DFT results

| Formula | System | Theory | Remark | pre-reactive complex energy relative to the separated reactants (free molecule and empty glass) [eV] |
|---|---|---|---|---|
| hydrogenated amorphous silicon carbonitride (SiCN:H) with 39% H (modelled as Si36N22C28H54) | reaction Si-C + HF → Si-F + H-C of one molecule with one Si-C bond, at one 1.87 Å bond picked for a low transition state, with the attacked Si bonded to 4 C, and the leaving C to 1 H and 3 Si at angles of 85°, 104° and 123° to the bond | r²SCAN on r²SCAN+rVV10 geometries | not checked against measurements; the glass is a bond-switching model | -0.47 |
| OSG network (SiCOH) of composition Si$_{27}$C$_{18}$O$_{45}$H$_{54}$ with 1.5 silicon atoms per CH3 group | reaction Si-O + H2S → Si-SH + H-O of one molecule with one Si-O bond, one site selected for low final-state energy, d(Si–O) = 1.64 Å, ∠Si–O–Si = 134°, attacked Si with 3 O and 1 C neighbors, leaving O with 2 Si | rev-vdW-DF2 on r²SCAN+rVV10 geometries | not checked against measurements; the glass is a bond-switching model; includes a lasting rearrangement of the glass | -0.06 |